GGA-PBEsol run on rhombohedral Sc₄Zn₃Si (R3̄m, rhombohedral), (101̄0) surface plane, 6.7 Å film finished: surface energy σ = 1.6 J m-2
HISS run on Co2NiAu6Ga6 (R3) finished: computed bandgap energy = 0.0 eV